With MACE-MPA-0 (machine-learned potential), we obtain for a neutral V_In center (next to 3 N) in In5N2PAs2 (Imm2) (30-atom cell, from the pure elements) a formation enthalpy of 2.62 eV.

Calculations on a neutral H interstitial in Mn6CN2 (P-31m) (27-atom cell, from the pure elements) with OFR2 (remark: doubtful: it includes the strain energy of another functional's geometry) yield a formation enthalpy of 0.09 eV.